Simulation summary

Compound  Symmetry  Case  Method  Remark  Result
cobalt silicide (CoSi2)  Fm-3m, cubic  (111) cleavage through a layer of interstitial O, fluorite lattice, O sheet at 2.05 per nm² = 1 per 4 2D primitive cells, neutral cell, interplanar spacing at the cut 1.53 Å, Si termination on both cleaved faces  RPBE on rescaled r2SCAN geometries  not checked against measurements  change in the work of rigid separation from the pure host value, per oxygen atom 0.05 eV; maximum traction under rigid separation (estimated at the r2SCAN peak-traction opening) 25.5 GPa; relative shift of the maximum traction from the pure-crystal value, estimated at the opening of maximum traction in r2SCAN 1.2 %
extra O atom at an interstitial site near the amorphous Al2O3/amorphous In3GaZn2O8 interface  -  distance 2.3 Å into a-Al2O3 from interface 1, bonding: 2 O (q = +2), 1 Al + 1 In + 1 Zn (q = -2)  HISS  one site in one model; the defect moves or rebonds away from this site; its depth differs with its charge; the same calculation in HSE06 missed its lab check  trap energy E_T − E_V for the +1/0 transition, with respect to the a-In3GaZn2O8 valence band 1.53 eV; trap energy E_T − E_V for the 0/-2 transition, with respect to the a-In3GaZn2O8 valence band 2.37 eV
hydroxylated (-111) surface of monoclinic ZrO2 with 4.5 bridging OH groups per nm²  -  band of the Zr-O stretch of O bonded to Hf and Zr (mixed with the antisymmetric Zr-O stretch of O bonded to Hf and three Zr; one mode per cell) at the reacting site before the step O-HfCl3* + H2O → O-HfCl2(OH)* + HCl (earlier: HfCl4 binds at O-H and loses Cl as HCl), 1.3 nm² per periodic cell  PBEsol  -  d_avg of the bonds involved in the stretching mode 2.004 angstrom
Si  -  indium–tellurium defect pair (In_Si–Te_Si), charge 0, spin 1/2, about C3v symmetry, nucleus: Si with 4 Si at 2.35 to 2.36 Å, 5.75 Å from the atom with the most spin, mean of 3 alike  HSE06  the cell is far too small for this state  atomic spin population (Voronoi partitioning) 0.004 electrons; local s-channel spin population (PAW-sphere projection) 0.002 electrons
C replacing O, plus added F, near the interface of an amorphous Al2O3 layer on amorphous InGaZnO4  -  depth in a-InGaZnO4 = 1.2 Å, relative to interface 1  HISS  one site in one model; a metastable level in HSE06; a nearby site is lower; a lower state of another sort isn't counted; includes a wider rearrangement of the stack; the same calculation in HSE06 missed its lab check  trap energy E_T − E_V for the +4/+3 transition, with respect to the a-InGaZnO4 valence band 1.32 eV
indium arsenide (InAs)  -  cobalt dopant on an indium site, charge state -1, 3 unpaired electrons, free-carrier scattering neglected, defect concentration 1 × 10²⁰ cm⁻³  r2SCAN + T-matrix and Boltzmann transport  this method missed its lab check on dopants that give free carriers; leaves out scattering by the defect's spin or reorientation; the host's gap nearly or wholly closes in this functional  average phonon-defect relaxation rate 1/τ at 0.5 THz, mass mismatch only 0.015 ns⁻¹; average phonon-defect relaxation rate 1/τ at 1 THz, mass mismatch only 0.35 ns⁻¹; average phonon-defect relaxation rate 1/τ at 1.5 THz, mass mismatch only 4.8 ns⁻¹; average phonon-defect relaxation rate 1/τ at 2 THz, mass mismatch only 18 ns⁻¹
interstitial C near the interface of SiO2 on the polar faces of 4H-SiC (model 3)  -  5.0 Å into the amorphous SiO2 from interface 2, the C face, (000-1), of 4H-SiC against SiO2, bonded to 1 O + 1 Si at charge +2, bonded to 1 O + 2 Si at charge -2  HSE06  one site in one model; one charge is only metastable; includes a wider rearrangement of the stack; the defect moves or rebonds away from this site; this method missed its lab check  thermodynamic charge-state transition energy (-1/-2) measured from the valence band top of 4H-SiC 4.53 eV; -1/-2 ionization level below the CBM of 4H-SiC -1.40 eV; trap energy E_T − E_V for the -1/-2 transition, with respect to the a-SiO2 valence band 7.03 eV; conduction band minimum of amorphous SiO2 minus the (-1/-2) charge transition level 0.44 eV
fluorinated m-HfO2(-111) at a coverage of 18.3 F atoms nm⁻²  -  N atom (bonded to 2 C and Ta, and to Hf of the surface; N-C 1.49 Å, N-Ta 2.08 Å, N-surface Hf 2.36 Å) of intact adsorbed Ta(NMe2)5, surface coverage 0.76 nm⁻²  r2SCAN ΔSCF on r2SCAN+rVV10 geometries  not checked against measurements; the surface is metastable, as it has a lower form; a bond of the surface opens  shift of the N 1s binding energy relative to N bonded to 2 C and Ta in gaseous Ta(NMe2)5, mean over 5 alike atoms 3.46 eV; initial-state part of the N 1s shift relative to N bonded to 2 C and Ta in gaseous Ta(NMe2)5, a mean over 5 such atoms 4.33 eV; final-state (screening) part of the N 1s shift relative to N bonded to 2 C and Ta in gaseous Ta(NMe2)5, a mean over 5 such atoms -0.87 eV
ordered Hf0.5Zr0.5O2  Pc, monoclinic  lanthanum–tungsten defect pair (La_Zr–W_Hf), polar orthorhombic phase, Hf and Zr in alternate (001) planes, charge -2, spin 3/2, about C1 symmetry, nucleus: Zr with 7 O at 2.05 to 2.25 Å, 3.38 Å from the atom with the most spin  PBEsol on HSE06 geometries  not checked against measurements  quadrupole interaction constant eQV_zz/h for zirconium-91 -16.8 MHz
Zn diffusion along the Σ5 (001) twist grain boundary in fcc Cu  -  -  RPBE  the same calculation in r2SCAN missed its lab check  E_m of the substitutional Zn–Cu vacancy pair along [310] 0.31 eV; E_m of the substitutional Zn–Cu vacancy pair along [-130] 0.29 eV; zinc interstitial or interstitialcy migration barrier in the [310] direction 0.30 eV; zinc interstitial or interstitialcy migration barrier in the [-130] direction 0.30 eV
amorphous Ga-Zn mixed oxide with a molar Ga-to-Zn ratio of 5:1  -  O vacancy (charge +1; the missing O was bonded to 3 Ga; nearest metals Ga at 1.9 Å, Ga at 2.1 Å, Ga at 2.9 Å, Ga at 3.0 Å and Zn at 3.5 Å)  r²SCAN  not checked against measurements; a learned potential made the glass; this form is never the stable one in HSE06  second-moment width √M_2 of the full In, Ga and H ESR hyperfine envelope 106.3 mT; overall ESR hyperfine broadening from In, Ga and H nuclei (standard deviation σ, single dominant nucleus excluded) 11.9 mT; fractional spin participation ratio in a supercell of approximately 170 atoms 0.029
a Si vacancy near the interface of Si3N4 on Si(111)  -  3.7 Å into the Si from interface 1, at a site bonded to 4 Si  HSE06  one site in one model; the defect moves or rebonds away from this site  net spin magnetic moment in charge state 0 0.00 Bohr magnetons; d_min(Si–Si) across the vacancy, q = 0 3.07 angstrom
Al–P bond oxidation in AlCl2(H2O)-PH2 (AlP cluster model) by aqueous H2O2  -  3 extra explicit H2O, [etchant] = 1 M, multistep oxidation pathway  LC-ωPBE-D3(BJ)/SMD//B3LYP-D4  this method missed its lab check; the metal has fewer neighbors than in many solids, so may react far more easily than its film; the metal may hold too few waters; ωB97M-V's barriers on metals are below measured ones  overall free-energy barrier ΔG‡ (25 °C, largest climb from the reactants or any earlier minimum) 107.0 kJ mol⁻¹; log10(k_Eyring/s⁻¹) per bond at 25 °C with 1 mol/L etchant -6.0
shorted FeCAP made of (001)-oriented Pca21 ZrO2 and (111)-oriented, titanium-terminated TiN electrodes  -  8 cation planes thick, rock-salt TiN strained to fit the film, abrupt single-domain model, polarization counted from cubic fluorite, with 1/2 N added for each outermost cation at its top interface, polarized away from the top interface, at the interface that the polarization points away from  r2SCAN+rVV10  not checked against measurements  maximum O–cation rumpling at the film's termination (positive for O outward) 1.68 angstrom
the reaction Ru(acac)3* → Ru(acac)2* + acac* on Ru(0001) precovered with 5.0 O per nm²  -  1.59 nm² cell, acac: acetylacetonate  r2SCAN+rVV10//rev-vdW-DF2  the same calculation in rev-vdW-DF2 missed its lab check on clean surfaces' barriers; the barrier may be far too high, as the path may not begin at the reactant's lowest pose; any barrier to entering the layer is left out; DFT didn't follow the whole path  E_TS − E(gas-phase reactant) -1.98 eV
tetragonal (P42/nmc) Hf0.5Zr0.5O2 with Al on 9.38% of the cation sites and V on 9.38% of the cation sites  -  stress-free, one quasi-random Hf13Zr13Al3V3O64 cell  r2SCAN+rVV10  the tetragonal cell is distorted, and is tetragonal only on average  ECN(V) 4.5; mean bond distance of V to its bonded neighbours 1.794 angstrom; ECN(O) 2.8; mean bond distance of O to its bonded neighbours 2.034 angstrom
OH adsorbed on AlN(0001), with OH on three in four of the top Al atoms and H2O on the rest  -  coverage 1.00 per nm², reacted: OH2 (with H from the surface, unbound)  r2SCAN+rVV10  not checked against measurements; the slab has an unscreened polarization field; the surface is metastable, as it has a lower form  reactive adsorption energy E_ads vs. gas-phase adsorbate (more negative = stronger binding) -0.89 eV
Mg-substituted m-phase HfO2 (P21/c) with a Mg cation fraction of 6.25% and a compensating O-vacancy fraction of 3.12%  -  coherent with the (001) plane of the polar phase at -2% biaxial strain, in its own most stable orientation, one SQS supercell (Hf30Mg2O62)  r²SCAN  not checked against measurements  shortest edge length of the pseudo-cubic unit cell 4.934 angstrom; intermediate pseudocubic lattice parameter 5.116 angstrom; longest pseudocubic axis 5.362 angstrom
SiO2(101) (α-cristobalite, 4.9 NH2 nm⁻²)  -  surface N atom (bonded to 2 H and Si, and to Zr of the adsorbate; 0.4 Å below the adsorbate-free surface's top heavy atom) beside the adsorbed product of the step N-H* + Zr(NMe2)4 → N-Zr(NMe2)3* + HNMe2, surface coverage 0.61 nm⁻²  HSE06 ΔSCF on r2SCAN+rVV10 geometries  its lab check passed, but had no case like this; one of several forms of this termination; the surface is metastable, as it has a lower form; the product may have lower forms  N 1s core-level binding energy (CLBE, from the surface's pre-adsorption vacuum level, aligned to one measured peak) 403.43 eV
titanium aluminum carbide (Ti2AlC)  P6_3/mmc, hexagonal  chromium dopant on a titanium site  r²SCAN  -  QTAIM atomic charge q(Cr) 0.77 e; local magnetic moment on Cr 1.77 Bohr magnetons; V_rel -5.5 Å3; shortest chromium-carbon distance 2.04 angstrom
rutile SnO2  P42/mnm  Sb on Sn's site next to Zn on Sn's site, in its lowest form at each charge  HSEsol  not checked against measurements  charge-state transition level (0/+) referenced to the VBM 0.41 eV; pressure coefficient of ε(+1/0) − E_V -3 meV/GPa; ∂(E_CBM − ε(+1/0))/∂P 56 meV/GPa
gallium nitride (GaN)  -  indium–manganese defect pair (In_Ga–Mn_Ga), charge +2, spin 1, about C1 symmetry, nucleus: Ga with 4 N at 1.92 to 2.04 Å, 3.24 Å from the atom with the most spin, mean of 2 alike  DD-PBE0 on HSE06 geometries  -  ⁶⁹Ga quadrupolar coupling constant C_Q 32.9 MHz; atomic spin population (Voronoi partitioning) 0.009 electrons
sinoite (Si2N2O)  -  chromium dopant on a silicon site, N↑ − N↓ equivalent to 2 μB at q = 0 and 3 μB at q = -1  HSE06  such barriers missed their lab check, and real ones can be far lower  Marcus barrier for electron capture in charge state 0 1.00 eV; hole capture barrier E_b (classical, CCD, initial charge state q = -1) 1.20 eV; Marcus-theory energy barrier to hole capture, initial charge -1 1.00 eV
the reaction CH3C* → CH3* + C* on Al-terminated Ni2Al3(10-11)  -  -  RPBE//rev-vdW-DF2  not checked against measurements  Δ_rE for separately adsorbed species -0.04 eV